| compound | space group | theory | remark | result |
|---|---|---|---|---|
| Fd-3m PrPt2(111) on Fd-3m Ti2C(111) | - | r2SCAN+rVV10 | - | work of separation 3.75 J/m²; shortest distance across 2.65 Å; contact potential -0.639 eV |
| amorphous Si0.7P0.3O1.84N0.2 on GaN | - | r2SCAN with hybrid band edges | a learned potential made the glass; this method failed a lab check: barrier for electrons | electron barrier 3.75 eV |
| cubic Cu(110)/monoclinic SrNb₂O₆(010) junction | - | r2SCAN+rVV10 | this method failed a lab check: work of separation | work of separation 1.12 J/m² |
| WSTe/ZrSSe vdW heterojunction | - | HSE06 with r2SCAN's spin-orbit shift | unreliable, as it has next to no gap | computed lower sheet's gap 1.38 eV; computed upper sheet's gap 1.65 eV |
| hexagonal Ti(101̄0)/rhombohedral GaF₃(101̄4) contact, coincidence cell 4 | - | r2SCAN+rVV10 with HSE06 band edges | this method failed a lab check: a barrier's change between two metals on one substrate | electron barrier 1.18 eV; hole barrier 6.58 eV |
| cubic TaIr₃(100)/orthorhombic Gd₃NbO₇(010) junction | - | r2SCAN+rVV10 | this method failed a lab check: work of separation | work of separation 1.65 J/m² |
| Fm-3m MgO(100) on P-3m1 CaO2H2(0001) | - | r2SCAN+rVV10 with HSE06 band edges | - | valence offset (film less substrate) 0.609 eV; conduction offset (film less substrate) 1.16 eV |
| Rh(001)/SiO₂(0001) (quartz type) interface | - | r2SCAN+rVV10 | this method failed a lab check: a work of adhesion's change between two substrates | work of separation 0.380 J/m²; work of adhesion (at most twice the metal's surface energy) 0.381 J/m²; contact angle 151 degrees |
| Ga₂GeO₅ | #58 | DFT-r2SCAN | - | formation energy -1.97 eV/atom |
| tetragonal NbPd₃(001)/tetragonal SrS₂(001) contact | - | r2SCAN+rVV10 with HSE06 band edges | this method failed a lab check: a barrier's change between two metals on one substrate | electron barrier 1.03 eV; hole barrier 1.35 eV |
| Ga₂GeSe | #122 | r2SCAN+rVV10 | - | density 5.15 g/cm³; energy above competing phases -1 meV/atom; cohesive energy 3.55 eV/atom |
| tetragonal Nb₃Si₂(110)/cubic Al(110) junction | - | r2SCAN+rVV10 | - | work of separation 3.43 J/m²; shortest distance across 2.48 Å; contact potential 0.374 eV |
| cubic Pt(100)/cubic La(100) junction, coincidence cell 2 | - | r2SCAN+rVV10 | - | work of separation 4.55 J/m²; shortest distance across 2.58 Å; contact potential 3.02 eV |
| hexagonal Pd₂Ge(101̄1)/cubic CaO(100) contact | - | r2SCAN+rVV10 with HSE06 band edges | this method failed a lab check: a barrier's change between two metals on one substrate | electron barrier 3.06 eV; hole barrier 2.25 eV |
| orthorhombic Gd₃NbO₇(100)/cubic ZnTe(110) junction | - | r2SCAN+rVV10 | - | shortest distance across 1.94 Å |
| cubic Pd(111)/cubic NdB₆(111) junction | - | r2SCAN+rVV10 | - | work of separation 3.20 J/m²; shortest distance across 2.10 Å; contact potential 1.16 eV |
| tetragonal InGaP₂(100) [zincblende (110)]/tetragonal Bi₂O₂Se(103) junction | - | r2SCAN+rVV10 with HSE06 band edges | - | valence offset (film less substrate) 0.589 eV; conduction offset (film less substrate) 1.42 eV |
| cubic PbTe(111)/cubic AlP(111)A junction, coincidence cell 2 | - | r2SCAN+rVV10 | - | work of separation 0.571 J/m²; shortest distance across 2.68 Å; interface dipole -0.259 eV |
| I4/mmm In(101) on Fd-3m YNi2(111), fit 2 | - | r2SCAN+rVV10 | - | work of separation 2.78 J/m²; shortest distance across 2.48 Å; contact potential 0.256 eV |
| cubic FeRh(111)/trigonal Ge₂Sb₂Te₅(0001) contact | - | r2SCAN+rVV10 with HSE06 band edges | this method failed a lab check: a barrier's change between two metals on one substrate | electron barrier -0.114 eV; hole barrier 0.446 eV |
| tetragonal Ba₃SiO₅(110)/orthorhombic Ta₃N₅(001) junction, coincidence cell 2 | - | r2SCAN+rVV10 | - | work of separation 2.41 J/m²; shortest distance across 1.87 Å; interface dipole -0.900 eV |
| F-43m LiZnP(110) on P42/mnm GeO2(110) | - | r2SCAN+rVV10 | - | work of separation 0.663 J/m²; shortest distance across 1.96 Å; interface dipole -2.24 eV |
| InAs0.8125P0.1875/Cd0.3125Mg0.6875Se0.625Te0.375 on CdS0.75Te0.25(110) | - | HSE06 with spin–orbit coupling | this method failed a lab check: barrier for electrons | electron barrier from the first layer into the second 0.952 eV |
| rhombohedral SnSb₂Te₄(0001)/hexagonal AlN(112̄0) junction | - | r2SCAN+rVV10 | - | work of separation 0.478 J/m²; shortest distance across 2.86 Å; interface dipole -0.471 eV |